Simulation summary

We ran HSEsol on TaCuAl [Imma] and found that its calculated band gap is 0.00 eV.
We ran PBEsol on MgCu2Zn2O5 [R3m] and found that its calculated band gap is 0.00 eV.
When FeRh2In [P4/mmm] (at 6 GPa) is calculated with HSE06, the calculated band gap is 0.00 eV.
When NaAgGa2Te4 [I-4] is calculated with TPSSh, the calculated band gap is 1.44 eV.
When kesterite Ag2ZnGeS4 [I-4] is calculated with HSE06, the calculated band gap is 2.17 eV. In the lab, Ag2ZnGeS4 (tetragonal, I-42m) shows a band gap of 2.5 eV.
We ran CAM-B3LYP on B2AsBi [P-4m2] and found that its calculated band gap is 3.53 eV.
When Sn3Pb5 [P-43m] is calculated with revTPSS, the calculated band gap is 0.00 eV.
When double perovskite NaLa2TaO6 is calculated with DD-RSH-CAM, the calculated band gap is 7.11 eV.
We ran MGGAC on SrZnAsH [P3m1] and found that its calculated band gap is 2.18 eV.
We ran HSE06 on CaAuAs [P-62m] and found that its calculated band gap is 0.00 eV.
We ran HSE06 on InAlWO6 [P-31c] (+2% biaxial strain in the (0001) plane) and found that its calculated band gap is 3.88 eV.
When ScGaAl2N4 [Cmmm] (-1.5% uniaxial strain along [100]) is calculated with LDA, the calculated band gap is 2.07 eV.